Computed values

Within r²SCAN+rVV10, the etch step (*Si)3Si• + HBr(g) → (*Si)3SiBr + H(g) (the dangling bond taking Br from HBr) on Si(111), with one F on each top Si atom (1.15 nm² cell) (remark: not checked against measurements) is found to have an adsorption energy before reaction (negative if bound) of -0.27 eV, a reaction energy (from the separated reactants to the separated products) of 0.29 eV, a reaction energy (from the separated reactants to the adsorbed products, before desorption) of 0.26 eV and a desorption energy of the gaseous product of 0.03 eV. Within RPBE//r²SCAN+rVV10, the etch step (*O)2SiF2 + CF4(g) → (*O)SiF3 + *OCF3 (CF4 breaking the Si-O back bond) on amorphous SiO2 with 4.1 F per nm² (at the Si that starts bonded to F at 1.56, F at 1.58, O at 1.60 and O at 1.61 Å, whose 1.61 Å bond breaks, 1.45 nm² cell) (remark: not checked against measurements; one patch of a glass that a learned potential made; one site of one small amorphous model; the surface is metastable, as it has a lower form) is found to have an adsorption energy before reaction (negative if bound) of 0.27 eV and a reaction energy (from the separated reactants to the product) of 0.50 eV. Within ωB97M-V//r²SCAN+rVV10, the reaction SiH4(g) + Cl* → H* + SiH3Cl(g) (exchange with a surface group; the two bonds swap partners) at a surface Ge atom next to Si on (2×1) phase of Cl-covered Si(001) (cell cross-section 2.36 nm² parallel to the surface) (remark: not checked against measurements) is found to have an adsorption energy before reaction (negative if bound) of -0.16 eV. Within r²SCAN+rVV10, the ligand transfer F* + AlCl(CH3)2 → Cl* + AlF(CH3)2, which hands Cl to a top Hf atom (originally bonded to 5 F and 1 O) on amorphous HfO2 surface with an F coverage of 6.7 nm⁻² (simulation cell with a 1.19 nm² cross-section parallel to the surface) (remark: not checked against measurements; one patch of a glass that a learned potential made; the surface is metastable, as it has a lower form) is found to have an adsorption energy before reaction (negative if bound) of -1.98 eV, a reaction energy (from the separated reactants to the separated products) of 0.03 eV, a reaction energy (from the separated reactants to the adsorbed products, before desorption) of -1.86 eV and a desorption energy of the gaseous product of 1.89 eV.